Calculated properties

[r2SCAN on HSE06 geometries] c-boron nitride, nearest-neighbor Mg_B–Mg_B pair, charge 0, spin 1, about C2v symmetry, nucleus: B with 4 N at 1.47 to 1.59 Å, 1.47 Å from the atom with the most spin, mean of 2 alike (remark: probably depends on the cell's size): net spin on the atom (in its Voronoi cell) = -0.006 electrons
[r2SCAN on HSE06 geometries] gallium arsenide, nearest-neighbor Va_As–Sn_Ga pair, charge +1, spin 1/2, about Cs symmetry, nucleus: As with 4 Ga at 2.44 to 2.48 Å, 2.48 Å from the atom with the most spin, mean of 2 alike (remark: this charge is never the stable one): net spin on the atom (in its Voronoi cell) = 0.057 electrons
[DD-PBE0 on HSE06 geometries] wurtzite AlN [P63mc], Cr on Al's site, charge 0, spin 3/2, about Cs symmetry, nucleus: Cr with 4 N at 1.95 to 1.98 Å, part of the defect and with the most spin: net spin on the atom (in its Voronoi cell) = 2.794 electrons
[DD-PBE0 on HSE06 geometries] polar orthorhombic hafnium oxide [Pca21, No. 29], nearest-neighbor Ta_Hf–Al_Hf pair, charge +1, spin 1/2, about C1 symmetry, nucleus: Hf with 7 O at 2.01 to 2.33 Å, 2.33 Å from the atom with the most spin (remark: the electron may be partly the host's own): net spin on the atom (in its Voronoi cell) = -0.006 electrons
[PBEsol on HSE06 geometries] zinc-blende SiGe [F-43m, No. 216], Ni_Si, an ordered alloy, charge +1, spin 1/2, about C3v symmetry, nucleus: Ge with 1 Ni at 2.34 Å and 3 Si at 2.39 to 2.43 Å, 2.34 Å from the atom with the most spin, mean of 3 alike (remark: sensitive to the k-mesh): net spin on the atom (in its Voronoi cell) = 0.028 electrons
[PBEsol on HSE06 geometries] gallium nitride, nearest-neighbor Mn_Ga–Al_Ga pair, charge -1, spin 5/2, about C1 symmetry, nucleus: Mn with 4 N at 2.07 to 2.08 Å, part of the defect and with the most spin: net spin on the atom (in its Voronoi cell) = 4.345 electrons
[DD-PBE0 on HSE06 geometries] HZO [Pc, No. 7], nearest-neighbor Si_Hf–La_Hf pair, polar orthorhombic phase, Hf and Zr in alternate (001) planes, charge 0, spin 1/2, about C1 symmetry, nucleus: Hf with 7 O at 2.07 to 2.20 Å, 2.14 Å from the atom with the most spin (remark: a lower, rearranged state exists): net spin on the atom (in its Voronoi cell) = -0.008 electrons
[PBEsol on HSE06 geometries] beta-gallium oxide [C2/m, No. 12], nearest-neighbor Mg_Ga–F_O pair, charge +1, spin 1/2, on the O site with 3 Ga at a mean 1.91 Å and the Ga site with 6 O at a mean 2.00 Å, about C1 symmetry, nucleus: F with 1 Ga at 1.90 Å and 1 Mg at 2.11 Å, part of the defect, 3.1 Å from the atom with the most spin: net spin on the atom (in its Voronoi cell) = 0.000 electrons
[DD-PBE0 on HSE06 geometries] beta-silicon nitride, nearest-neighbor Ti_Si–Si_N pair, charge +2, spin 3/2, on the N site with 3 Si at a mean 1.74 Å, about Cs symmetry, nucleus: Si with 3 N at 1.73 to 1.76 Å, 2.56 Å from the atom with the most spin, mean of 2 alike (remark: the ground state is unsure): net spin on the atom (in its Voronoi cell) = 0.171 electrons
[DFT-HSE06] baddeleyite (zirconia), nearest-neighbor Va_O–La_Zr pair, charge 0, spin 1/2, on the O site with 3 Zr at a mean 2.09 Å, about C1 symmetry, nucleus: La with 7 O at 2.24 to 3.13 Å, part of the defect, 3.38 Å from the atom with the most spin: net spin on the atom (in its Voronoi cell) = 0.189 electrons, net s spin on the atom (in its PAW sphere) = 0.007 electrons, net p spin on the atom (in its PAW sphere) = 0.017 electrons, net d spin on the atom (in its PAW sphere) = 0.046 electrons, net f spin on the atom (in its PAW sphere) = 0.009 electrons
[DFT-HSE06] diamond cubic Si [Fd-3m], Au on Si's site next to S on Si's site, charge 0, spin 1/2, about Cs symmetry, nucleus: Au with 3 Si at 2.35 to 2.38 Å and 1 S at 2.77 Å, part of the defect and with the most spin: net spin on the atom (in its Voronoi cell) = 0.206 electrons, net s spin on the atom (in its PAW sphere) = -0.003 electrons, net p spin on the atom (in its PAW sphere) = 0.088 electrons, net d spin on the atom (in its PAW sphere) = 0.051 electrons
[r2SCAN on HSE06 geometries] zinc oxide, nearest-neighbor Si_Zn–Cu_Zn pair, charge +2, spin 1/2, about C1 symmetry, nucleus: Si with 4 O at 1.64 to 1.67 Å, part of the defect, 3.54 Å from the atom with the most spin: net spin on the atom (in its Voronoi cell) = 0.000 electrons
[DFT-HSE06] rutile germanium dioxide, Hg_Ge, charge 0, spin 1, about D2h symmetry, nucleus: Hg with 6 O at 2.06 to 2.08 Å, part of the defect and with the most spin: net spin on the atom (in its Voronoi cell) = 0.528 electrons, net s spin on the atom (in its PAW sphere) = -0.039 electrons, net p spin on the atom (in its PAW sphere) = -0.042 electrons, net d spin on the atom (in its PAW sphere) = 0.572 electrons
[DFT-HSE06] 3C-silicon carbide, Si_i, 3C polytype, charge +2, spin 1, about C3v symmetry, nucleus: Si with 4 C at 1.81 to 2.00 Å and 1 Si at 2.40 Å, 2.4 Å from the atom with the most spin, mean of 3 alike (remark: the ground state is unsure; the cell is far too small for this state): net spin on the atom (in its Voronoi cell) = 0.045 electrons, net s spin on the atom (in its PAW sphere) = 0.001 electrons, net p spin on the atom (in its PAW sphere) = 0.011 electrons, net d spin on the atom (in its PAW sphere) = 0.005 electrons
[DD-PBE0 on HSE06 geometries] alpha-quartz SiO2 [P3221], Re on Si's site, charge +2, spin 1/2, about C2 symmetry, nucleus: Si with 4 O at 1.58 to 1.72 Å, 3.27 Å from the atom with the most spin, mean of 2 alike: net spin on the atom (in its Voronoi cell) = 0.004 electrons
[DFT-HSE06] hexagonal lanthanum oxide [P-3m1, No. 164], nearest-neighbor Va_La–Hf_La pair, charge +1, spin 1/2, about C1 symmetry, nucleus: Hf with 6 O at 2.09 to 2.17 Å, part of the defect, 3.99 Å from the atom with the most spin (remark: a lower, rearranged state exists): net spin on the atom (in its Voronoi cell) = 0.000 electrons
[r2SCAN on HSE06 geometries] tetragonal rutile tin dioxide, nearest-neighbor Zn_Sn–Zn_Sn pair, charge -3, spin 1/2, about Cs symmetry, nucleus: Sn with 6 O at 2.00 to 2.08 Å, 4.66 Å from the atom with the most spin: net spin on the atom (in its Voronoi cell) = -0.001 electrons
[r2SCAN on HSE06 geometries] hafnium silicate [I41/amd, No. 141], nearest-neighbor Ti_Hf–Si_Hf pair, charge +1, spin 1/2, about C1 symmetry, nucleus: Si with 5 O at 1.72 to 1.85 Å and 1 Si at 2.53 Å, part of the defect, 3.05 Å from the atom with the most spin: net spin on the atom (in its Voronoi cell) = -0.002 electrons
[PBEsol on HSE06 geometries] sapphire (alumina), Pt_Al, charge 0, spin 1/2, about C1 symmetry, nucleus: Pt with 6 O at 2.00 to 2.19 Å, part of the defect and with the most spin: net spin on the atom (in its Voronoi cell) = 0.571 electrons
[PBEsol on HSE06 geometries] rutile titanium dioxide, nearest-neighbor H_i–Ga_Ti pair, charge -1, spin 1/2, about C1 symmetry, nucleus: Ti with 6 O at 1.86 to 2.05 Å, 2.88 Å from the atom with the most spin: net spin on the atom (in its Voronoi cell) = 0.101 electrons
[r2SCAN on HSE06 geometries] germanium, nearest-neighbor H_i–Va_Ge pair, at the measured lattice, charge -2, spin 1/2, about Cs symmetry, nucleus: Ge with 4 Ge at 2.45 to 2.49 Å, 4.31 Å from the atom with the most spin, mean of 2 alike (remark: probably depends on the cell's size; sensitive to the k-mesh): net spin on the atom (in its Voronoi cell) = 0.035 electrons
[DFT-HSE06] gallium phosphide, Mn_Ga, charge 0, spin 2, about C3v symmetry, nucleus: Ga with 4 P at 2.33 to 2.36 Å, 3.9 Å from the atom with the most spin, mean of 6 alike: net spin on the atom (in its Voronoi cell) = 0.013 electrons, net s spin on the atom (in its PAW sphere) = 0.004 electrons, net p spin on the atom (in its PAW sphere) = 0.007 electrons, net d spin on the atom (in its PAW sphere) = 0.001 electrons
[DD-PBE0 on HSE06 geometries] ZrSiO4 [I41/amd], Al on Si's site next to a vacancy of O, charge +2, spin 1/2, about C1 symmetry, nucleus: Si with 4 O at 1.61 to 1.68 Å, 3.31 Å from the atom with the most spin: net spin on the atom (in its Voronoi cell) = 0.000 electrons
[PBEsol on HSE06 geometries] cubic yttrium oxide, Ge_Y, charge 0, spin 1/2, on the Y site with 6 O at a mean 2.28 Å, about C3 symmetry, nucleus: Y with 6 O at 2.18 to 2.36 Å, 4.22 Å from the atom with the most spin, mean of 3 alike (remark: this charge is never the stable one): net spin on the atom (in its Voronoi cell) = 0.001 electrons
[r2SCAN on HSE06 geometries] sinoite (disilicon dinitride oxide), Cr_Si, charge -2, spin 2, about C1 symmetry, nucleus: Cr with 1 O at 1.90 Å and 3 N at 1.97 to 2.10 Å, part of the defect and with the most spin: net spin on the atom (in its Voronoi cell) = 3.561 electrons
[DFT-HSE06] tetragonal strontium titanate, Mn_Ti, charge -1, spin 2, about C1 symmetry, nucleus: Ti with 6 O at 1.83 to 2.04 Å, 3.91 Å from the atom with the most spin (remark: some of the distortion may be the host's own): net spin on the atom (in its Voronoi cell) = 0.021 electrons, net s spin on the atom (in its PAW sphere) = 0.001 electrons, net p spin on the atom (in its PAW sphere) = 0.002 electrons, net d spin on the atom (in its PAW sphere) = 0.022 electrons